Computed values

With B2GP-PLYP-D3(BJ)//ωB97X-D3(BJ), we obtain for the fragmentation of an isolated TiCl$_{3}$(NSi$_{2}$H$_{6}$) molecule into TiCl$_{3}$⁻ and NSi$_{2}$H$_{6}$ upon electron attachment (remark: not checked against measurements) a thermodynamic threshold (T = 0 K) of 2.12 eV. Calculations on the SiHF$_{2}$⁺ + I + 2e⁻ channel in electron ionization of gaseous SiHF$_{2}$I with ωB97M-V//ωB97X-D3(BJ) (remark: not checked against measurements) yield a thermodynamic threshold (T = 0 K) of 11.60 eV. Calculations on the gas-phase electron-impact dissociative ionization C$_{3}$F$_{6}$ + e⁻ → CF$_{3}$CFCF⁺ (rearranged) + F + 2e⁻ (parent molecule: hexafluoropropene) with CCSD(T)//ωB97X-D3(BJ) yield a thermodynamic threshold (T = 0 K) of 12.96 eV. Calculations on the gas-phase DEA reaction CFI$_{3}$ + e⁻ → CI$_{3}$⁻ + F with PBE0-D3(BJ)//ωB97X-D3(BJ) (remark: not checked against measurements) yield a thermodynamic threshold (T = 0 K) of 1.76 eV. Calculations on the gas-phase dissociative electron attachment e⁻ + SiF3(NMe2) → SiF2(NMe2)⁻ + F with B2GP-PLYP-D3(BJ)//ωB97X-D3(BJ) (remark: not checked against measurements) yield a thermodynamic threshold (T = 0 K) of 5.25 eV. With B2GP-PLYP-D3(BJ)//ωB97X-D3(BJ), we obtain for the gas-phase dissociative ionization e⁻ + c-C5F10 → C5F9⁺ (SMILES F[C]1C(F)(F)C(F)(F)C(F)(F)C1(F)F) + F + 2 e⁻ (parent molecule: decafluorocyclopentane) (remark: this method's mean absolute error is over its lab check's limit) a thermodynamic threshold (T = 0 K) of 14.80 eV. Calculations on the gas-phase dissociative ionization e⁻ + HfCl(OMe) → HfCl⁺ + OCH3 + 2 e⁻ with B2GP-PLYP-D3(BJ)//ωB97X-D3(BJ) (remark: not checked against measurements; the spin-orbit correction may lower a closed shell slightly too much) yield a thermodynamic threshold (T = 0 K) of 12.48 eV. With PBE0-D3(BJ)//ωB97X-D3(BJ), we obtain for the gas-phase electron-impact dissociative ionization MnS$_{2}$ + e⁻ → S⁺ + MnS + 2e⁻ (remark: not checked against measurements) a thermodynamic threshold (T = 0 K) of 13.33 eV.